Q: What does r²SCAN give for Fe3Co(0 1 0) surface (Cmmm) (6.0-Å-thick slab) (remark: doubtful: it includes the strain energy of another functional's geometry)?
A: The surface energy γ is 2.6 J/m2.

Task: estimate the GGA-PBE result for TaP (tantalum phosphide) (Fdd2).
Answer: V/N 16 A^3/atom

Task: estimate the DFT-LDA result for a Bi atom occupying a Se lattice site (next to 1 Sn and 2 Ti) in TiSnSe4 (P2/m) (substituted fraction x = 1/16).
Answer: density of electronic states g(E) within roughly 0.4 eV on either side of the Fermi level 0.295 states/eV per atom

Q: What does GGA-PBEsol give for a (0001)-oriented film of ordered Hf0.25Ti0.75 (~9 Å thick, outermost Hf replaced by In)?
A: The net magnetic moment μ is 0.2 μB per atom.